{"compound": "antiparallel bilayer of GaSe-type AlTe on InSe in AbbA BaaB stacking", "system": "sites lettered from the bottom, anions in capitals, strained to a common lattice", "method": "rev-vdW-DF2 with spin-orbit coupling", "remark": "not checked against measurements", "valence band maximum relative to the vacuum above (at 0.15 of the way from Γ to K) [eV]": -5.344, "share of the valence band maximum on layer 1 from the bottom [%]": 28, "share of the valence band maximum on layer 2 from the bottom [%]": 72, "conduction band minimum relative to the vacuum above (at Γ) [eV]": -4.417, "share of the conduction band minimum on layer 1 from the bottom [%]": 84, "share of the conduction band minimum on layer 2 from the bottom [%]": 16}
{"compound": "stack of 5 MoS2 monolayers arranged as AbA BaB AcA BaB AbA", "system": "sites lettered from the bottom, anions in capitals", "method": "r2SCAN+rVV10", "remark": "not checked against measurements", "valence band maximum relative to the vacuum above (at Γ) [eV]": -5.494, "share of the valence band maximum on layer 1 from the bottom [%]": 4, "share of the valence band maximum on layer 2 from the bottom [%]": 24, "share of the valence band maximum on layer 3 from the bottom [%]": 44, "share of the valence band maximum on layer 4 from the bottom [%]": 24, "share of the valence band maximum on layer 5 from the bottom [%]": 4}
{"compound": "an antiparallel bilayer of PtSe2 in AbC AcB stacking", "system": "at +2% biaxial strain, sites lettered from the bottom, anions in capitals", "method": "DFT (LDA)", "remark": "not checked against measurements", "valence band maximum relative to the vacuum above [eV]": -5.107, "conduction band minimum relative to the vacuum above [eV]": -4.788}
{"compound": "SnS-structured monolayer GeS", "system": "at +2% strain along the armchair axis with the other axis held, relaxed from a polar start", "method": "DFT (PBEsol)", "remark": "not checked against measurements", "valence band maximum relative to the vacuum above [eV]": -4.739, "conduction band minimum relative to the vacuum above [eV]": -3.396}
{"compound": "two-layer WSe2/MoSSe heterostack (bottom to top: WSe2, then S-Mo-Se, on sites AbA BaB)", "system": "sites lettered from the bottom, anions in capitals, strained to a common lattice", "method": "DFT (LDA)", "remark": "not checked against measurements", "valence band maximum relative to the vacuum above [eV]": -4.744, "conduction band minimum relative to the vacuum above [eV]": -3.942}
{"compound": "rhombohedrally stacked H-MoTe2 bilayer (AbA/BcB from bottom to top)", "system": "at +2% biaxial strain, sites lettered from the bottom, anions in capitals", "method": "optB86b-vdW", "remark": "not checked against measurements", "valence band maximum relative to the vacuum above [eV]": -4.913, "conduction band minimum relative to the vacuum above [eV]": -4.200}
{"compound": "NbOI2-structured monolayer NbOCl2", "system": "at +2% biaxial strain, relaxed from a polar start", "method": "DFT (LDA)", "remark": "not checked against measurements", "valence band maximum relative to the vacuum above [eV]": -6.086, "conduction band minimum relative to the vacuum above [eV]": -5.293}
{"compound": "a parallel bilayer of WSe2 in AbA BcB stacking", "system": "at +4% biaxial strain, sites lettered from the bottom, anions in capitals", "method": "r2SCAN+rVV10", "remark": "not checked against measurements", "valence band maximum relative to the vacuum above (at Γ) [eV]": -5.064, "share of the valence band maximum on layer 1 from the bottom [%]": 45, "share of the valence band maximum on layer 2 from the bottom [%]": 55, "conduction band minimum relative to the vacuum above (at K) [eV]": -4.358, "share of the conduction band minimum on layer 1 from the bottom [%]": 100, "share of the conduction band minimum on layer 2 from the bottom [%]": 0.00}
{"compound": "SnS-structured monolayer GeSe", "system": "at -1% biaxial strain, relaxed from a polar start", "method": "HSE06 on r2SCAN+rVV10 geometries", "remark": "not checked against measurements", "valence band maximum relative to the vacuum above (at 0.78 of the way from Γ to X) [eV]": -4.949, "conduction band minimum relative to the vacuum above (at 0.77 of the way from Γ to Y) [eV]": -3.257}
{"compound": "4-layer stack of InSe in AbbA BccB AbbA BaaB stacking", "system": "sites lettered from the bottom, anions in capitals", "method": "DFT (LDA)", "remark": "not checked against measurements", "valence band maximum relative to the vacuum above [eV]": -5.553, "conduction band minimum relative to the vacuum above [eV]": -4.871}
{"compound": "MoSe2 (4 ML, layer sequence AbA BcB CbC BcB)", "system": "sites lettered from the bottom, anions in capitals", "method": "DFT (LDA)", "remark": "not checked against measurements", "valence band maximum relative to the vacuum above [eV]": -5.208, "conduction band minimum relative to the vacuum above [eV]": -4.365}
{"compound": "AbA-BcB-AbA-BaB-AcA-stacked 5-layer WS2", "system": "sites lettered from the bottom, anions in capitals", "method": "DFT (LDA)", "remark": "not checked against measurements", "valence band maximum relative to the vacuum above [eV]": -5.332, "conduction band minimum relative to the vacuum above [eV]": -4.389}
{"compound": "3-layer stack of WSi2N4 in AbBcBbA BcCaCcB AbBcBbA stacking", "system": "sites lettered from the bottom, anions in capitals", "method": "r2SCAN+rVV10", "remark": "not checked against measurements", "valence band maximum relative to the vacuum above (at Γ) [eV]": -5.198, "share of the valence band maximum on layer 1 from the bottom [%]": 42, "share of the valence band maximum on layer 2 from the bottom [%]": 15, "share of the valence band maximum on layer 3 from the bottom [%]": 42, "conduction band minimum relative to the vacuum above (at K) [eV]": -3.095, "share of the conduction band minimum on layer 1 from the bottom [%]": 0.00}
{"compound": "H-MoSTe/WSe2 heterobilayer with AbA CaC stacking (top layer S-Mo-Te from the bottom up)", "system": "sites lettered from the bottom, anions in capitals, strained to a common lattice", "method": "rev-vdW-DF2", "remark": "not checked against measurements", "valence band maximum relative to the vacuum above [eV]": -3.827, "conduction band minimum relative to the vacuum above [eV]": -3.525}
{"compound": "monolayer WS2 on a polar monolayer of α-In2Se3-type Al2Se3", "system": "2×2 on √3×√3 cells, rotated by 30°, the polar layer strained to fit, the polar layer's dipole towards WS2, which lies on its fourfold side", "method": "optB86b-vdW", "remark": "not checked against measurements", "valence band maximum relative to the vacuum above [eV]": -4.609, "conduction band minimum relative to the vacuum above [eV]": -3.995}
{"compound": "a parallel bilayer of PtSe2 on ZrS2 in AbC BcA stacking", "system": "sites lettered from the bottom, anions in capitals, strained to a common lattice", "method": "optB86b-vdW", "remark": "not checked against measurements", "valence band maximum relative to the vacuum above [eV]": -5.756, "conduction band minimum relative to the vacuum above [eV]": -5.326}
{"compound": "a parallel bilayer of H-WTe2 on H-MoTe2 in AbA CaC stacking", "system": "sites lettered from the bottom, anions in capitals, strained to a common lattice", "method": "optB86b-vdW", "remark": "not checked against measurements", "valence band maximum relative to the vacuum above [eV]": -4.866, "conduction band minimum relative to the vacuum above [eV]": -3.823}
{"compound": "parallel bilayer of HfS2 on H-MoTe2 in AbA BcA stacking", "system": "sites lettered from the bottom, anions in capitals, strained to a common lattice", "method": "HSE06 on r2SCAN+rVV10 geometries", "remark": "not checked against measurements", "valence band maximum relative to the vacuum above (at K) [eV]": -5.311, "share of the valence band maximum on layer 1 from the bottom [%]": 100, "share of the valence band maximum on layer 2 from the bottom [%]": 0.00, "conduction band minimum relative to the vacuum above (at M) [eV]": -5.010, "share of the conduction band minimum on layer 1 from the bottom [%]": 1, "share of the conduction band minimum on layer 2 from the bottom [%]": 99}
{"compound": "antiparallel bilayer of SnS2 on H-MoTe2 in AbA CbA stacking", "system": "sites lettered from the bottom, anions in capitals, strained to a common lattice", "method": "rev-vdW-DF2", "remark": "not checked against measurements", "valence band maximum relative to the vacuum above [eV]": -5.422, "conduction band minimum relative to the vacuum above [eV]": -5.264}
{"compound": "1L HfSe2 on 1L ZrSe2 in parallel orientation with AbC BcA registry", "system": "sites lettered from the bottom, anions in capitals, strained to a common lattice", "method": "r2SCAN+rVV10", "remark": "not checked against measurements", "valence band maximum relative to the vacuum above (at Γ) [eV]": -5.904, "share of the valence band maximum on layer 1 from the bottom [%]": 73, "share of the valence band maximum on layer 2 from the bottom [%]": 27, "conduction band minimum relative to the vacuum above (at M) [eV]": -5.200, "share of the conduction band minimum on layer 1 from the bottom [%]": 88, "share of the conduction band minimum on layer 2 from the bottom [%]": 12}
{"compound": "an antiparallel bilayer of ZrSe2 in AbC AcB stacking", "system": "at -4% biaxial strain, sites lettered from the bottom, anions in capitals", "method": "r2SCAN+rVV10", "remark": "not checked against measurements", "valence band maximum relative to the vacuum above (at Γ) [eV]": -5.476, "share of the valence band maximum on layer 1 from the bottom [%]": 85, "share of the valence band maximum on layer 2 from the bottom [%]": 15, "conduction band minimum relative to the vacuum above (at M) [eV]": -5.306, "share of the conduction band minimum on layer 1 from the bottom [%]": 2, "share of the conduction band minimum on layer 2 from the bottom [%]": 98}
{"compound": "bilayer of α-In2Se3-type Ga2S3 (fourfold side down) in AbBcA BaAcB stacking", "system": "sites lettered from the bottom, anions in capitals", "method": "rev-vdW-DF2", "remark": "not checked against measurements", "valence band maximum relative to the vacuum above [eV]": -6.960, "conduction band minimum relative to the vacuum above [eV]": -6.612}
{"compound": "stack of MoSe2, WSe2 and WSe2 (bottom to top) in AbA BcB CaC stacking", "system": "sites lettered from the bottom, anions in capitals, strained to a common lattice", "method": "DFT (LDA)", "remark": "not checked against measurements", "valence band maximum relative to the vacuum above [eV]": -5.184, "conduction band minimum relative to the vacuum above [eV]": -4.200}
{"compound": "5-layer stack of BN in Ab Bc Cb Bc Ab stacking", "system": "sites lettered from the bottom, anions in capitals", "method": "DFT (LDA)", "remark": "not checked against measurements", "valence band maximum relative to the vacuum above [eV]": -6.137, "conduction band minimum relative to the vacuum above [eV]": -2.204}
{"compound": "α-In2Se3/α-In2Se3 bilayer (top layer fourfold side up, bottom layer fourfold side down, stacking AbBcA BaCcB)", "system": "at -1% biaxial strain, sites lettered from the bottom, anions in capitals", "method": "HSE06 on r2SCAN+rVV10 geometries", "remark": "not checked against measurements; a layer's own planes slip at some shifts, so it may keep its form only by symmetry", "valence band maximum relative to the vacuum above (at 0.26 of the way from Γ to M) [eV]": -5.420, "share of the valence band maximum on layer 1 from the bottom [%]": 54, "share of the valence band maximum on layer 2 from the bottom [%]": 46, "conduction band minimum relative to the vacuum above (at Γ) [eV]": -4.018, "share of the conduction band minimum on layer 1 from the bottom [%]": 49, "share of the conduction band minimum on layer 2 from the bottom [%]": 51}
{"compound": "antiparallel-stacked HfS2 bilayer in the AbC AcB configuration", "system": "at +2% biaxial strain, sites lettered from the bottom, anions in capitals", "method": "HSE06 on r2SCAN+rVV10 geometries", "remark": "not checked against measurements", "valence band maximum relative to the vacuum above (at Γ) [eV]": -7.140, "share of the valence band maximum on layer 1 from the bottom [%]": 53, "share of the valence band maximum on layer 2 from the bottom [%]": 47, "conduction band minimum relative to the vacuum above (at M) [eV]": -4.855, "share of the conduction band minimum on layer 1 from the bottom [%]": 48, "share of the conduction band minimum on layer 2 from the bottom [%]": 52}
{"compound": "3-layer stack of MoSi2N4 in AbBcBbA CaAbAaC AbBcBbA stacking", "system": "sites lettered from the bottom, anions in capitals", "method": "rev-vdW-DF2 with spin-orbit coupling", "remark": "not checked against measurements", "valence band maximum relative to the vacuum above (at Γ) [eV]": -5.411, "share of the valence band maximum on layer 1 from the bottom [%]": 6, "share of the valence band maximum on layer 2 from the bottom [%]": 88, "share of the valence band maximum on layer 3 from the bottom [%]": 6, "conduction band minimum relative to the vacuum above (at K) [eV]": -3.836, "share of the conduction band minimum on layer 1 from the bottom [%]": 50}
{"compound": "stack of α-In2Se3-type In2S3 (fourfold side down), α-In2Se3-type In2S3 (fourfold side up) and α-In2Se3-type In2S3 (fourfold side down) (bottom to top) in AbBcA BcAaB AbBcA stacking", "system": "sites lettered from the bottom, anions in capitals", "method": "DFT (LDA)", "remark": "not checked against measurements", "valence band maximum relative to the vacuum above [eV]": -6.970, "conduction band minimum relative to the vacuum above [eV]": -6.274}
{"compound": "two-layer heterostack of H-WSTe atop WSe2 with an AbA CbC stacking sequence and Te below and S above the upper layer's W plane", "system": "sites lettered from the bottom, anions in capitals, strained to a common lattice", "method": "DFT (LDA)", "remark": "not checked against measurements", "valence band maximum relative to the vacuum above [eV]": -6.045, "conduction band minimum relative to the vacuum above [eV]": -4.989}
{"compound": "5-layer stack of GaS in AbbA CaaC AbbA CaaC AbbA stacking", "system": "sites lettered from the bottom, anions in capitals", "method": "optB86b-vdW", "remark": "not checked against measurements", "valence band maximum relative to the vacuum above [eV]": -5.853, "conduction band minimum relative to the vacuum above [eV]": -4.104}
{"compound": "antiparallel-stacked HfSe2 bilayer in the AbC AcB configuration", "system": "sites lettered from the bottom, anions in capitals", "method": "HSE06 on r2SCAN+rVV10 geometries", "remark": "not checked against measurements", "valence band maximum relative to the vacuum above (at Γ) [eV]": -6.034, "share of the valence band maximum on layer 1 from the bottom [%]": 74, "share of the valence band maximum on layer 2 from the bottom [%]": 26, "conduction band minimum relative to the vacuum above (at M) [eV]": -4.816, "share of the conduction band minimum on layer 1 from the bottom [%]": 8, "share of the conduction band minimum on layer 2 from the bottom [%]": 92}
{"compound": "van der Waals bilayer of MoSSe in AbA BcB registry with the Se sides of its two Se-Mo-S layers facing each other", "system": "sites lettered from the bottom, anions in capitals", "method": "rev-vdW-DF2 with spin-orbit coupling", "remark": "not checked against measurements", "valence band maximum relative to the vacuum above (at Γ) [eV]": -6.084, "share of the valence band maximum on layer 1 from the bottom [%]": 45, "share of the valence band maximum on layer 2 from the bottom [%]": 55, "conduction band minimum relative to the vacuum above (at 0.55 of the way from Γ to K) [eV]": -4.813, "share of the conduction band minimum on layer 1 from the bottom [%]": 57, "share of the conduction band minimum on layer 2 from the bottom [%]": 43}